Calculated properties

* TiAu [P4/mmm, tetragonal], neutral H in an interstitial position (Hᵢ), 32-atom supercell: DFT (r2SCAN) maximum displacement of a host atom from its unrelaxed position 0.156 Å
* KTlCl₂ [R3̄m, rhombohedral], neutral Cu in an interstitial position (Cuᵢ), 28-atom supercell: DFT-LDA calculated largest spacing between adjacent energy levels near the Fermi level 2.360 eV, calculated energy separation between the highest filled and lowest empty states 0.000 eV
* La5Ir2Sn [Fmmm], Pb substituting for Sn, 1 in 4: DFT (PBEsol) substitution energy E_sub 0.38 eV
* YZnPS, sheet: DFT (PBEsol) electron affinity χ 5.14 eV
* LaNiCu₂(001) surface [P1̄, triclinic], slab thickness = 12.0 Å: DFT (PBEsol) work function φ 4.23 eV
* Mo₂Ru₃Co₃ [Amm2, orthorhombic]: DFT (PBEsol) electronic DOS in a window of about ±0.4 eV centered on the Fermi energy 0.909 states/eV per atom
* V3W [Fm-3m], (110) surface, 8.5 Å film: LDA+SOC work function φ 5.00 eV
* BaFe2H6 [P6/mmm]: r²SCAN+rVV10 electronic DOS in a window of about ±0.2 eV centered on the Fermi energy 0.180 states/eV per atom, spin polarization around the Fermi energy -50.41 %, largest local spin magnetic moment μ_spin 2.369 μB